First-principles data

crystal  symmetry  functional  remark  result
RbZnSbTe3  Cmcm, #63  HSE  -  calculated minimum direct band gap 0.41 eV; calculated electronic band gap E_g with SOC included 0.07 eV; calculated direct gap E_g,dir with spin-orbit coupling included 0.36 eV
La2YAl2  P4/mbm, #127  r²SCAN  -  R(450 nm) 55 %; R(550 nm) 51 %; R(633 nm) 47 %; R(650 nm) 48 %
ScMg2In  P4/mmm  r²SCAN  metallic, and in good metals electrons carry most of the heat  Pugh ratio (K/G) 1.94; longitudinal acoustic velocity 4.91 km s⁻¹; shear sound velocity 2.71 km s⁻¹; average speed of sound 3.02 km s⁻¹; Debye temperature T_D 321 K; minimum lattice thermal conductivity κ_min 0.73 W m⁻¹ K⁻¹
Rb3Ag2VBr9  P-3m1, #164  r2SCAN+U+rVV10  -  magnetization M 0.20 Bohr magnetons per atom
Fr3ScS3  C2/m, #12  r2SCAN+rVV10  -  cell volume per atom 38.5 Å3/atom
C6H15N3O7  C2/c, #15  r2SCAN + SOC  -  r²SCAN bandgap including SOC 4.15 eV
Ca2SnTe3  P-3m1, #164  HSE  -  calculated energy gap 1.76 eV
SrCaMgBi2  Cmc2_1, #36  r2SCAN+rVV10  -  cell volume per atom 32.6 Å3/atom
Ca3VBr8  R-3m, #166  r2SCAN+U+rVV10  -  Curie–Weiss temperature -2.8 K
TlSrF5  C2/c, #15  r2SCAN + SOC  -  spin splitting of the valence band 0.00 meV; k-linear spin-splitting coefficient of the valence band 0.00 eV Å; spin-orbit-induced spin splitting in the conduction band 0.00 meV; conduction-band spin-splitting constant α 0.00 eV Å
CsKTl2Cl4  P2/m  r2SCAN+rVV10  -  energy above the ground-state hull 49 meV/atom; energy of cohesion 3.17 eV/atom; D_calc 4.39 g/cm³; DFT+SOC formation energy -1.671 eV/atom
Mg2SnGeP4  I-4, #82  GW (G0W0 from r2SCAN)  -  calculated energy gap 2.47 eV